Simulation summary

[DD-r²SCAN] beta-silicon nitride, complex formed by C substituting for Si and a vacancy on the N sublattice, on the N site with 3 Si neighbours at a mean 1.73 Å, net spin 1 μB at charge 0 and 0 μB at charge -1, in a metastable form at charge -1 (remark: such barriers missed their lab check, and real ones can be far lower): Marcus barrier height for hole trapping at the defect with charge -1 = 1.91 eV
[HSE06] beta-gallium(III) oxide (C2/m), complex formed by a vacancy on the Ga sublattice and an interstitial H atom, on the Ga site with 4 O neighbours at a mean 1.84 Å, net spin 2 μB at charge 0 and 1 μB at charge -1, in a metastable form at charge 0 (remark: one charge is never the lowest (negative U); the spin is unsure; the carrier changes its orbital on the way; such barriers missed their lab check, and real ones can be far lower): Marcus electron-capture barrier, q = 0 = 0.71 eV
[HSE06] 4H-silicon carbide (P6₃mc), complex formed by S substituting for C and a vacancy on the Si sublattice, on the hexagonal site of Si and the quasi-cubic site of C, net spin 1 μB at charge +1 and 2 μB at charge 0 (remark: the spin is unsure; may be a broken-symmetry spin state; such barriers missed their lab check, and real ones can be far lower): Marcus electron-capture barrier, q = +1 = 1.67 eV, classical activation energy for hole capture at charge 0, from the CC diagram = 0.60 eV, Marcus barrier height for hole trapping at the defect with charge 0 = 0.76 eV